| compound | system | theory | mean bond length of Hf (inside a domain) [Å] | mean bond length of Hf (at the wall) [Å] | mean bond length of Hf (at the moving wall's transition state) [Å] |
|---|---|---|---|---|---|
| 180° DW on (100) in o-HfO2 (Pca21) | with the tetragonal pattern reversed and the polar layers in register, at -2% biaxial strain across the polar axis | r2SCAN+rVV10 | 2.125 | 2.135 | 2.126 |